DFT results

| crystal | symmetry | case | functional | result |
|---|---|---|---|---|
| SrPtCu | P6̄m2 | - | PET-OMAD-S (machine-learned potential) | G_Hill 28.31 GPa; E_VRH 75.46 GPa; C11 144.2 GPa; C12 91.39 GPa; C13 43.87 GPa; C33 82.83 GPa |
| ScAl₃AsS₃ | Immm | - | PET-OMAD-S (machine-learned potential) | G_Hill 20.58 GPa; E_VRH 56.18 GPa; maximum phonon frequency at Γ (simulation cell) 299.2 1/cm; Hill-averaged Poisson ratio 0.365; longitudinal acoustic velocity (polycrystalline average) 5.269 km/s; aggregate shear-wave velocity VS 2.430 km/s |
| LaYGaGe | Amm2 | - | MACE-MPA-0 (machine-learned potential) | G_Hill 36.83 GPa; E_VRH 92.04 GPa; Hill-averaged Poisson ratio 0.249; longitudinal acoustic velocity (polycrystalline average) 4.268 km/s; aggregate shear-wave velocity VS 2.466 km/s; ΘD (elastic) 277.4 K |
| SrMg5N2Sb2 | I4/mmm | - | N12 | G_Hill 56.29 GPa; E_VRH 134.5 GPa; maximum phonon frequency at Γ (simulation cell) 470.1 1/cm; Hill-averaged Poisson ratio 0.195; longitudinal acoustic velocity (polycrystalline average) 5.750 km/s; aggregate shear-wave velocity VS 3.541 km/s |
| SrIr₂As₂ | I4/mmm | - | PET-MAD-S 1.6 (machine-learned potential) | G_Hill 31.72 GPa; E_VRH 85.02 GPa; C11 195.5 GPa; C12 69.69 GPa; C13 51.40 GPa; C33 105.9 GPa |
| VMo | Pm3̄m | superlattice with a 1 + 1 repeat | PET-OMAD-S (machine-learned potential) | G_Hill 50.91 GPa; E_VRH 141.6 GPa; Hill-averaged Poisson ratio 0.390; longitudinal acoustic velocity (polycrystalline average) 5.698 km/s; aggregate shear-wave velocity VS 2.417 km/s; ΘD (elastic) 337.6 K |
| InGa₄NAs₄ | R3m | - | PET-MAD-S 1.6 (machine-learned potential) | G_Hill 41.79 GPa; E_VRH 105.0 GPa; C11 136.4 GPa; C12 42.21 GPa; C13 35.18 GPa; C33 149.8 GPa |
| CaZnIn | I4/mmm | - | PET-OMat-S (machine-learned potential) | G_Hill 16.46 GPa; E_VRH 42.69 GPa; C11 46.48 GPa; C12 24.05 GPa; C13 28.71 GPa; C33 65.41 GPa |